First-principles data

At the harmonic transition-state theory on RPBE//rev-vdW-DF2 level, the reaction SiH3SiHSiH3* → SiH3SiH* + SiH3* on Mo/Si-terminated tetragonal MoSi2(110) shows a log10 of the backward rate constant in s⁻¹ (300 °C, per site at unit coverages) of 8.9.

At the harmonic transition-state theory on optB88-vdW//rev-vdW-DF2 level, the reaction Ru(EtCp)(dmpd)* → Ru(dmpd)* + (EtCp)* on Ru(0001) (dmpd: 2,4-dimethylpentadienyl) (remark: the same calculation in rev-vdW-DF2 missed its lab check on barriers; a lower path, on which other bonds change too, may exist; DFT didn't follow the whole path; the saddle is mainly another motion than the bond's breaking) shows a log10 of the backward rate constant in s⁻¹ (300 °C, per site at unit coverages) of -15.9 and a log10 of the reaction probability per collision from the gas (300 °C) of -0.2.

At the harmonic transition-state theory on r²SCAN+rVV10//rev-vdW-DF2 level, SiICH3* → SiCH3* + I* on Mo(110) (remark: the same calculation in rev-vdW-DF2 missed its lab check on barriers; no saddle, as the path falls straight to the products; a reactant or product has no intact minimum) shows a log10 of the backward rate constant in s⁻¹ (300 °C, per site at unit coverages) of -0.9.

At the harmonic transition-state theory on RPBE//rev-vdW-DF2 level, Rh(111): C2H6* → 2 CH3* shows a log10 of the backward rate constant in s⁻¹ (300 °C, per site at unit coverages) of -0.3 and a log10 of the reaction probability per collision from the gas (300 °C) of -24.1.

According to harmonic transition-state theory on RPBE//rev-vdW-DF2, CH2NH* → CH2* + NH* on the Si-terminated C49-TiSi2(021) surface (a < c < b) has a log10 of the backward rate constant in s⁻¹ (300 °C, per site at unit coverages) of -1.0 and a log10 of the reaction probability per collision from the gas (300 °C) of -2.5.